Calculated properties

Compound; Space group; Functional; K0 [GPa]
RbTl3S4; P4/mcc; r2SCAN+rVV10; 30
hexagonal Th3Ir2CuGa3; P-62m, No. 189; r²SCAN; 127
β-Fe2O(PO4); -; PBE; 153
HgMnO3; R-3c; r²SCAN; 205